crystal; symmetry; case; method; remark; density of states within about 0.2 eV of the Fermi level [states/eV per atom]
1T-PdSe2; -; (11-20) slab, film thickness 3.8 Å; GGA-PBEsol; -; 0.432
RhZn; No. 221; (110) slab, film thickness 18.9 Å; LDA (VWN); doubtful: the k-mesh, or the interpolation on it, may be too coarse; 0.847
WMo2O8; No. 164; ultrathin sheet, 2L; MS1; -; 0.253
YCoAl2; No. 63; (001) slab, film thickness 10.5 Å; r2SCAN+rVV10+SOC; -; 0.608